DFT results

Ag diffusion along the coincidence interface between Cu (111) and the Al-terminated (0001) face of α-Al2O3, matched at 13:4 surface cells, rotated by 13.9°, Al2O3 strained by -4.2% and -4.2%
functional: RPBE
remark: the same calculation in r2SCAN missed its lab check; an idealized interface; the cell's two interfaces act on each other across the thin layer
energy of substitutional Ag relative to the lowest-energy Ag configuration there: 0.00 eV

Ag diffusion along the Σ7(321)[-111] STGB in fcc Rh
functional: GGA-PBEsol
remark: the same calculation in r2SCAN missed its lab check
energy of substitutional Ag relative to the lowest-energy Ag configuration there: 0.00 eV
relative energy of the substitutional Ag–vacancy pair on Rh sites, referenced to the most stable Ag state there: 0.58 eV